DFT results

Calculations on a sheet of MnBi2S4 (+1% biaxial strain in its plane) with DFT-PBEsol yield a mean nearest-neighbour distance of 2.659 Å, a thickness excluding van der Waals radii of 9.412 Å, a shortest S–X distance (X in the first shell) of 2.607 Å and a longest center-to-vertex distance in the S coordination polyhedron of 2.697 Å. Calculations on ordered GaP₀.₂₅As₀.₇₅ [#38] (with the lattice vectors of Al₄PAs₃) with DFT-PBEsol yield a mean nearest-neighbour distance of 2.413 Å and an average Ga-site bond length (4 nearest neighbors) of 2.435 Å. Calculations on IrCo [#166] ((0001) in-plane biaxial strain of -2.25%, no out-of-plane cell relaxation) with DFT-PBE (remark: not the ground state) yield a mean nearest-neighbour distance of 2.585 Å, a shortest Co–X distance (X in the first shell) of 2.585 Å and a longest center-to-vertex distance in the Co coordination polyhedron of 2.604 Å. Calculations on HfGeSi₂O₈ [#71] (with the lattice vectors of HfSnSi₂O₈) with DFT-r2SCAN yield a mean nearest-neighbour distance of 1.869 Å and an average Ge-site bond length (6 nearest neighbors) of 1.962 Å. With DFT-PBE, we obtain for ordered In₀.₅Al₀.₅As₀.₅Sb₀.₅ [#25] (with the lattice vectors of InGaAsSb) a mean nearest-neighbour distance of 2.623 Å and an average Al-site bond length (4 nearest neighbors) of 2.620 Å. Calculations on WTiV₂Si₄ [#25] ((100) in-plane biaxial strain of -2.25%, no out-of-plane cell relaxation) with DFT-PBEsol yield a mean nearest-neighbour distance of 2.481 Å, a shortest V–X distance (X in the first shell) of 2.446 Å and a longest center-to-vertex distance in the V coordination polyhedron of 3.022 Å. Calculations on L10 IrMn [P4/mmm] (+2.4% biaxial strain in the (110) plane, other dimensions held) with DFT-PBE yield a mean nearest-neighbour distance of 2.662 Å, a shortest Mn–X distance (X in the first shell) of 2.662 Å and a longest center-to-vertex distance in the Mn coordination polyhedron of 2.742 Å. With DFT-PBEsol, we obtain for WMoN [#109] (+2% axial strain along [110] at fixed cross-section) a mean nearest-neighbour distance of 2.090 Å, a shortest N–X distance (X in the first shell) of 2.089 Å and a longest center-to-vertex distance in the N coordination polyhedron of 2.143 Å. With DFT-PBEsol, we obtain for O3-type NaCoO₂ (-4.5% axial strain along [0001] at fixed cross-section) a mean nearest-neighbour distance of 1.998 Å, a shortest Na–X distance (X in the first shell) of 2.251 Å and a longest center-to-vertex distance in the Na coordination polyhedron of 2.251 Å. Calculations on Rb₂AuInI₆ [#123] (with the lattice vectors of Cs₂AuInI₆) with DFT-PBE yield a mean nearest-neighbour distance of 3.187 Å and an average Rb-site bond length (12 nearest neighbors) of 4.255 Å. With rVV10, we obtain for Hf3ZrS8 [P-3m1] (on the lattice of Hf3TiS8) a mean nearest-neighbour distance of 2.560 Å and an average Zr-site bond length (6 nearest neighbors) of 2.569 Å. With DFT-PBEsol, we obtain for a free-standing 2D crystal of BiSbI₆ (in-plane strain: +0.8%, biaxial) a mean nearest-neighbour distance of 3.025 Å, a thickness excluding van der Waals radii of 3.558 Å, a shortest I–X distance (X in the first shell) of 3.017 Å and a longest center-to-vertex distance in the I coordination polyhedron of 3.076 Å. With DFT-PBE, we obtain for YAg₃ [#225] (with the lattice vectors of YCd₃) a mean nearest-neighbour distance of 3.116 Å and an average Ag-site bond length (8 nearest neighbors) of 3.116 Å. Calculations on Pb₂CdSeTe₂ [#107] ((001) in-plane biaxial strain of +3%, no out-of-plane cell relaxation) with DFT-r2SCAN yield a mean nearest-neighbour distance of 2.986 Å, a shortest Cd–X distance (X in the first shell) of 2.791 Å and a longest center-to-vertex distance in the Cd coordination polyhedron of 3.248 Å. With DFT-r2SCAN, we obtain for ordered SrHf₀.₅Ti₀.₅O₃ [#225] (remark: doubtful) a mean nearest-neighbour distance of 2.140 Å. With DFT-PBEsol, we obtain for In4SrP2 [R-3m] (on the lattice of Li4SrP2) a mean nearest-neighbour distance of 2.617 Å and a mean distance between the In site and its first-shell neighbors of 2.838 Å. With rev-vdW-DF2, we obtain for ordered Sn₀.₁₂₅Ge₀.₈₇₅Se₀.₆₂₅Te₀.₃₇₅ [#6] ((001) in-plane biaxial strain of +4.5%, no out-of-plane cell relaxation) a mean nearest-neighbour distance of 2.655 Å, a shortest Se–X distance (X in the first shell) of 2.555 Å and a longest center-to-vertex distance in the Se coordination polyhedron of 2.764 Å. With DFT-PBEsol, we obtain for In₂GaAs₃ [#44] (with the lattice vectors of In₂GaP₃) a mean nearest-neighbour distance of 2.424 Å and an average As-site bond length (4 nearest neighbors) of 2.483 Å. With DFT-PBE, we obtain for NbFe₂Al [#225] (with the lattice vectors of VFe₂Al) a mean nearest-neighbour distance of 2.469 Å and an average Nb-site bond length (8 nearest neighbors) of 2.469 Å. Calculations on ZrH₂ [#139] (with the lattice vectors of TiH₂) with DFT-PBE yield a mean nearest-neighbour distance of 1.915 Å and an average Zr-site bond length (8 nearest neighbors) of 1.915 Å. With DFT (LDA), we obtain for Zr₂N₂S [#194] (+3% axial strain along [11̄00] at fixed cross-section) a mean nearest-neighbour distance of 2.262 Å, a shortest Zr–X distance (X in the first shell) of 2.130 Å and a longest center-to-vertex distance in the Zr coordination polyhedron of 2.149 Å. With DFT-PBEsol, we obtain for Mn2GeMoO7 [Cm] (-3% biaxial strain in the (001) plane, other dimensions held) a mean nearest-neighbour distance of 1.806 Å, a shortest Ge–X distance (X in the first shell) of 1.739 Å and a longest center-to-vertex distance in the Ge coordination polyhedron of 1.770 Å. Calculations on OsPSb [Pmn21] (on the lattice of OsPAs) with DFT-PBE yield a mean nearest-neighbour distance of 2.323 Å and an average Sb-site bond length (4 nearest neighbors) of 2.551 Å. Calculations on LiFeBiNbO₆ [#6] (with the lattice vectors of LiScBiNbO₆) with DFT-PBEsol yield a mean nearest-neighbour distance of 1.948 Å and an average Fe-site bond length (6 nearest neighbors) of 2.081 Å.